Simulation summary

With DFT (r2SCAN), we obtain for the (10-10) facet of Mg-La-Ag compound MgLaAg2 in P63/mmc (d_slab = 12.5 Å) an average nearest-neighbour interatomic distance of 2.924 angstrom, a film thickness (nucleus to nucleus) of 10.95 angstrom and a shortest interatomic distance d_min of 2.828 angstrom.
Calculations on the (010) facet of ordered Zr0.5Ti1.5N in Amm2 (d_slab = 3.5 Å) with DFT (r2SCAN) yield an average nearest-neighbour interatomic distance of 2.050 angstrom, a film thickness (nucleus to nucleus) of 2.561 angstrom and a shortest interatomic distance d_min of 2.009 angstrom.
Calculations on the (110) facet of ordered Ga0.7Al0.3 in C2/m (d_slab = 7.7 Å) with DFT (r2SCAN) yield an average nearest-neighbour interatomic distance of 2.681 angstrom, a film thickness (nucleus to nucleus) of 7.240 angstrom and a shortest interatomic distance d_min of 2.492 angstrom.
Calculations on the (10-11) surface of Cu3Si2 in R-3m (9.3 Å film) with DFT (r2SCAN) yield an average nearest-neighbour interatomic distance of 2.406 angstrom, a film thickness (nucleus to nucleus) of 8.720 angstrom and a shortest interatomic distance d_min of 2.343 angstrom.
With DFT (PBEsol), we obtain for a (010) thin film of Ag2PdF4 (silver palladium fluoride) (thickness ≈ 9 Å, indices referred to the ordered cell, Br substituted for the outermost F) an average nearest-neighbour interatomic distance of 2.146 angstrom, a separation of the outermost nuclei along the surface normal of 9.100 angstrom and a nearest-neighbor distance between a substituted site and the rest of the film of 2.405 angstrom.
With hybrid DFT (HSE06), we obtain for the (001) facet of K2TiBr4I2 in C2/m (d_slab = 12.5 Å) an average nearest-neighbour interatomic distance of 2.762 angstrom, a film thickness (nucleus to nucleus) of 10.59 angstrom and a shortest interatomic distance d_min of 2.497 angstrom.
With DFT (r2SCAN), we obtain for the (100) facet of SrPdZnGe2 (strontium palladium zinc germanide) in I-4m2 (d_slab = 6.4 Å) an average nearest-neighbour interatomic distance of 2.631 angstrom, a film thickness (nucleus to nucleus) of 4.729 angstrom and a shortest interatomic distance d_min of 2.455 angstrom.
Calculations on a sheet of CaSb2F12 in C2 (2 layers) with r2SCAN+D3(BJ) yield an average nearest-neighbour interatomic distance of 1.920 angstrom, a separation of the outermost nuclei along the surface normal of 16.59 angstrom and an avg. interlayer spacing of 9.520 angstrom.
With DFT (r2SCAN), we obtain for the (11-20) facet of Au5In2Sb2 (gold indium antimonide) in P-3m1 (d_slab = 8.2 Å) an average nearest-neighbour interatomic distance of 2.755 angstrom, a film thickness (nucleus to nucleus) of 6.476 angstrom and a shortest interatomic distance d_min of 2.711 angstrom.
With DFT (r2SCAN), we obtain for the (110) facet of Mg-Sc-Pd compound MgSc3Pd2 in P4/mmm (d_slab = 4.7 Å) an average nearest-neighbour interatomic distance of 2.681 angstrom, a film thickness (nucleus to nucleus) of 2.331 angstrom and a shortest interatomic distance d_min of 2.585 angstrom.
With DFT (r2SCAN), we obtain for the (0001) facet of V-Ir compound VIr3 in P63/mmc (d_slab = 6.5 Å) an average nearest-neighbour interatomic distance of 2.587 angstrom, a film thickness (nucleus to nucleus) of 4.226 angstrom and a shortest interatomic distance d_min of 2.569 angstrom.
Calculations on the (10-10) facet of Pd-Ni compound PdNi5 in P-3m1 (d_slab = 6.6 Å) with DFT (r2SCAN) yield an average nearest-neighbour interatomic distance of 2.410 angstrom, a film thickness (nucleus to nucleus) of 5.459 angstrom and a shortest interatomic distance d_min of 2.377 angstrom.
With DFT (r2SCAN), we obtain for the (11-20) facet of V2S3 (vanadium sulfide) in R-3c (d_slab = 5.6 Å) (remark: doubtful: the cells may be in different spin or electronic states, so their differences needn't come from the stated change) an average nearest-neighbour interatomic distance of 2.273 angstrom, a film thickness (nucleus to nucleus) of 5.115 angstrom and a shortest interatomic distance d_min of 2.227 angstrom.
With DFT (r2SCAN), we obtain for the (11-20) surface of AuCuSn2 in R-3 (11.0 Å film) an average nearest-neighbour interatomic distance of 2.624 angstrom, a film thickness (nucleus to nucleus) of 9.647 angstrom and a shortest interatomic distance d_min of 2.536 angstrom.
Calculations on the (110) surface of Mg3Au2In in Pmc21 (4.0 Å film) with DFT (r2SCAN) yield an average nearest-neighbour interatomic distance of 2.725 angstrom, a film thickness (nucleus to nucleus) of 3.207 angstrom and a shortest interatomic distance d_min of 2.657 angstrom.
Calculations on the (110) facet of Mn-Pd-Al compound MnPdAl2 in P4/mmm (d_slab = 6.0 Å) with DFT (PBEsol) yield an average nearest-neighbour interatomic distance of 2.587 angstrom, a film thickness (nucleus to nucleus) of 4.159 angstrom and a shortest interatomic distance d_min of 2.550 angstrom.
Calculations on the (100) surface of Mg2HgZnS4 in I-42m (8.5 Å film) with hybrid DFT (HSE06) yield an average nearest-neighbour interatomic distance of 2.435 angstrom, a film thickness (nucleus to nucleus) of 9.370 angstrom and a shortest interatomic distance d_min of 2.121 angstrom.
With DFT (PBEsol), we obtain for the (110) facet of ordered CoNiGe0.5Si1.5 in Fmm2 (d_slab = 4.4 Å) an average nearest-neighbour interatomic distance of 2.303 angstrom, a film thickness (nucleus to nucleus) of 2.773 angstrom and a shortest interatomic distance d_min of 2.237 angstrom.
Calculations on the (001) facet of Hf-Pd-Au compound HfPdAu2 in Pmmn (d_slab = 20.0 Å) with DFT (r2SCAN) yield an average nearest-neighbour interatomic distance of 2.821 angstrom, a film thickness (nucleus to nucleus) of 18.33 angstrom and a shortest interatomic distance d_min of 2.773 angstrom.
With DFT (PBEsol), we obtain for the (10-10) facet of Po in R-3m (d_slab = 9.6 Å) an average nearest-neighbour interatomic distance of 3.169 angstrom, a film thickness (nucleus to nucleus) of 7.899 angstrom and a shortest interatomic distance d_min of 3.132 angstrom.
Calculations on the (110) facet of Mg-Sc-Mn compound MgSc2Mn in P4/mmm (d_slab = 8.9 Å) with DFT (PBEsol) yield an average nearest-neighbour interatomic distance of 2.682 angstrom, a film thickness (nucleus to nucleus) of 6.944 angstrom and a shortest interatomic distance d_min of 2.490 angstrom.
With DFT (r2SCAN), we obtain for the (010) surface of Sr2GaSbP in P21/m (8.8 Å film) an average nearest-neighbour interatomic distance of 2.612 angstrom, a film thickness (nucleus to nucleus) of 8.058 angstrom and a shortest interatomic distance d_min of 2.242 angstrom.
With hybrid DFT (HSE06), we obtain for the (11-20) facet of ordered PbSe0.5Te0.5 in R3m (d_slab = 4.3 Å) an average nearest-neighbour interatomic distance of 2.936 angstrom, a film thickness (nucleus to nucleus) of 1.941 angstrom and a shortest interatomic distance d_min of 2.838 angstrom.
With DFT (r2SCAN), we obtain for the (0001) facet of Pd-Au-In compound Pd6AuIn8 in R-3 (d_slab = 11.0 Å) an average nearest-neighbour interatomic distance of 2.727 angstrom, a film thickness (nucleus to nucleus) of 9.204 angstrom and a shortest interatomic distance d_min of 2.708 angstrom.
With DFT (r2SCAN), we obtain for the (10-10) facet of Lu-Rh-Sn compound LuRhSn in P-62m (d_slab = 19.5 Å) an average nearest-neighbour interatomic distance of 2.773 angstrom, a film thickness (nucleus to nucleus) of 17.86 angstrom and a shortest interatomic distance d_min of 2.682 angstrom.
With DFT (PBEsol), we obtain for the (11-20) facet of Co-Ag-Al compound Co2AgAl4 in R3m (d_slab = 5.6 Å) an average nearest-neighbour interatomic distance of 2.440 angstrom, a film thickness (nucleus to nucleus) of 4.396 angstrom and a shortest interatomic distance d_min of 2.304 angstrom.
Calculations on the (010) surface of Cs2TeO2F4 in C2/m (6.3 Å film) with hybrid DFT (HSE06) yield an average nearest-neighbour interatomic distance of 2.113 angstrom, a film thickness (nucleus to nucleus) of 5.056 angstrom and a shortest interatomic distance d_min of 1.800 angstrom.
With hybrid DFT (HSE06), we obtain for the (100) surface of Mg2SnSiAs4 in I-4 (9.0 Å film) an average nearest-neighbour interatomic distance of 2.473 angstrom, a film thickness (nucleus to nucleus) of 9.026 angstrom and a shortest interatomic distance d_min of 2.348 angstrom.
With DFT (r2SCAN), we obtain for the (110) facet of Ti-Au-In compound Ti4AuIn3 in P4/mmm (d_slab = 6.2 Å) an average nearest-neighbour interatomic distance of 2.870 angstrom, a film thickness (nucleus to nucleus) of 4.586 angstrom and a shortest interatomic distance d_min of 2.705 angstrom.
Calculations on the (100) facet of BaLaNO in Pca21 (d_slab = 7.4 Å) with hybrid DFT (HSE06) yield an average nearest-neighbour interatomic distance of 2.323 angstrom, a film thickness (nucleus to nucleus) of 5.016 angstrom and a shortest interatomic distance d_min of 2.161 angstrom.
With DFT (r2SCAN), we obtain for the (110) facet of ordered RuGe0.5Sn0.5 in P4/mmm (d_slab = 4.4 Å) an average nearest-neighbour interatomic distance of 2.597 angstrom, a film thickness (nucleus to nucleus) of 2.472 angstrom and a shortest interatomic distance d_min of 2.538 angstrom.
With HSE06+D3, we obtain for a 2D slab of Cu2TeBr6 in R-3 (1 monolayer) an average nearest-neighbour interatomic distance of 2.416 angstrom, a separation of the outermost nuclei along the surface normal of 3.214 angstrom and a unit-cell parameter a of 6.863 angstrom.